Computed values

* monoclinic zirconium oxide (P2$_{1}$/c), pair made of a F-on-O substitution and a Ge-on-Zr substitution (FO–GeZr), charge 0, spin 1/2, on the O site with 3 Zr at a mean 2.09 Å, about C1 symmetry: hybrid DFT (HSE06) (remark: this charge is never the stable one) net spin on all the F atoms 0.04 electrons, net spin on all the Ge atoms 0.48 electrons, net spin on all the O atoms 0.43 electrons, net spin on all the Zr atoms 0.04 electrons
* monoclinic hafnium dioxide (P2$_{1}$/c), pair made of a F-on-O substitution and an In-on-Hf substitution (FO–InHf), charge -1, spin 1/2, on the O site with 3 Hf at a mean 2.08 Å, about C1 symmetry: PBEsol on HSE06 geometries (remark: this charge is never the stable one) net spin on all the F atoms 0.05 electrons, net spin on all the Hf atoms 0.20 electrons, net spin on all the In atoms 0.34 electrons, net spin on all the O atoms 0.41 electrons
* A-type lanthanum(III) oxide, pair made of a F-on-O substitution and a vacant O site (FO–VO), charge -1, spin 1, on the O site with 6 La at a mean 2.73 Å and the O site with 4 La at a mean 2.39 Å, about Cs symmetry: DD-PBE0 on HSE06 geometries net spin on all the F atoms 0.04 electrons, net spin on all the La atoms 1.29 electrons, net spin on all the O atoms 0.67 electrons